[HSE06] Ga2GeSe (space group I-42d): enthalpy of formation = -0.35 eV per atom
[r²SCAN+rVV10] Ba3Sn2 (space group P4/mbm): enthalpy of formation = -0.73 eV per atom
[HSE06] Li3AuS2 (space group Ibam): enthalpy of formation = -1.14 eV per atom
[r²SCAN+rVV10] SrZn2As2 (space group P-3m1): enthalpy of formation = -0.81 eV per atom
[r2SCAN] La3Sb5O12 (space group I-43m): enthalpy of formation = -2.37 eV per atom
[HSE06+D3] In3Al5O12 (space group Ia-3d): enthalpy of formation = -2.60 eV per atom
[r2SCAN] Y8TiN6 (space group R-3): enthalpy of formation = -1.45 eV per atom
[r2SCAN] Hf2ZrCo2Si3 (space group Cmcm): enthalpy of formation = -0.83 eV per atom
[r²SCAN+rVV10] CuBe2GaSe4 (space group I-4): enthalpy of formation = -0.73 eV per atom
[r2SCAN] rock-salt ScBi (space group Fm-3m): enthalpy of formation = -0.84 eV per atom
[r²SCAN+rVV10] LiBiSnTe3 (space group Imm2): enthalpy of formation = -0.48 eV per atom
[HSE06] Ba3V4O13 (space group C2/c): enthalpy of formation = -2.83 eV per atom